{"formula": "gas-phase dissociation Ge(SiMe3)Cl3 → GeCl3 + SiMe3", "xc": "PBE0-D3(BJ)//ωB97X-D3(BJ)", "remark": "not checked against measurements", "bond dissociation energy at 0 K [eV]": 3.32}
{"formula": "the gas-phase dissociation IrMeCl → IrCl + CH3", "xc": "PBE0-D3(BJ)//ωB97X-D3(BJ)", "remark": "not checked against measurements; a ground state's spin is unsure", "bond dissociation energy at 0 K [eV]": 2.69}
{"formula": "gas-phase dissociation Ru(PhEt)(chd) → Ru(chd) + PhEt", "case": "PhEt: ethylbenzene, chd: 1,3-cyclohexadiene", "xc": "PBE0-D3(BJ)//ωB97X-D3(BJ)", "remark": "not checked against measurements", "bond dissociation energy at 0 K [eV]": 3.14}
{"formula": "vapor-phase elimination of atomic I from AsOI to give AsO", "xc": "CCSD(T)//ωB97X-D3(BJ)", "remark": "not checked against measurements", "bond dissociation energy at 0 K [eV]": 2.10}
{"formula": "gas-phase dissociation CuCl(vtms) → Cu(vtms) + Cl", "case": "vtms: vinyltrimethylsilane", "xc": "ωB97M-V//ωB97X-D3(BJ)", "remark": "not checked against measurements", "bond dissociation energy at 0 K [eV]": 5.16}
{"formula": "vapor-phase elimination of atomic Cl from SiCl(NH3) to give Si(NH3)", "xc": "B2GP-PLYP-D3(BJ)//ωB97X-D3(BJ)", "remark": "not checked against measurements", "bond dissociation energy at 0 K [eV]": 4.26}
{"formula": "gas-phase dissociation MoOCl(OMe) → MoO(OMe) + Cl", "xc": "ωB97M-V//ωB97X-D3(BJ)", "remark": "not checked against measurements", "bond dissociation energy at 0 K [eV]": 4.34}
{"formula": "gas-phase dissociation Cu(acac)(CO) → Cu(CO) + acac", "case": "acac: acetylacetonato", "xc": "r2SCAN-D4//ωB97X-D3(BJ)", "remark": "not checked against measurements", "bond dissociation energy at 0 K [eV]": 4.60}
{"formula": "the gas-phase dissociation Al(Me-amd) → Al + Me-amd", "case": "Me-amd: N,N'-dimethylacetamidinato", "xc": "ωB97M-V//ωB97X-D3(BJ)", "remark": "not checked against measurements", "bond dissociation energy at 0 K [eV]": 4.41}
{"formula": "gas-phase dissociation GaH(NMe2)2 → Ga(NMe2)2 + H", "xc": "ωB97M-V//ωB97X-D3(BJ)", "remark": "not checked against measurements", "bond dissociation energy at 0 K [eV]": 3.50}
{"formula": "the gas-phase dissociation AlFCl2 → AlFCl + Cl", "xc": "PBE0-D3(BJ)//ωB97X-D3(BJ)", "remark": "not checked against measurements", "bond dissociation energy at 0 K [eV]": 4.83}
{"formula": "vapor-phase elimination of atomic O from TeO(OH) to give Te(OH)", "xc": "ωB97M-V//ωB97X-D3(BJ)", "remark": "not checked against measurements", "bond dissociation energy at 0 K [eV]": 3.69}